DFT results

When electrons in monoclinic Ca₃MoO₆ (C2/m, no. 12) is calculated with r2SCAN + spin-orbit coupling, the maximum power factor divided by relaxation time at 300 K with a Seebeck coefficient magnitude of at least 100 μV/K is 12 ×10¹⁰ W/(m K² s).